DFT results

Within PET-OMat-S (machine-learned potential), Hf2TiS6 in C2/m, No. 12 (remark: doubtful: it includes the strain energy of another functional's geometry) is found to have a formation enthalpy of -1.46 eV atom⁻¹. Within PBEsol, In4Al2P5As in Pmm2, No. 25 is found to have a formation enthalpy of -0.31 eV atom⁻¹. KCuH2O2 in C2 was studied in PBEsol+D3 (remark: doubtful: it includes the strain energy of another functional's geometry), where its formation enthalpy equals -0.98 eV atom⁻¹. InGaSeTe in R3m, No. 160 was studied in LDA, where its formation enthalpy equals -0.36 eV atom⁻¹. Within r2SCAN, AuSi2Sb2 in C2/c, No. 15 (remark: doubtful: it includes the strain energy of another functional's geometry) is found to have a formation enthalpy of 0.20 eV atom⁻¹. Ru3Ge2 in P-6m2, No. 187 was studied in PBEsol, where its formation enthalpy equals 0.08 eV atom⁻¹. AgNiO4 in Amm2 was studied in PBE, where its formation enthalpy equals -0.02 eV atom⁻¹. Within PBE+D3(BJ), W2Mo2S3Se5 in P3m1, No. 156 is found to have a formation enthalpy of -0.74 eV atom⁻¹.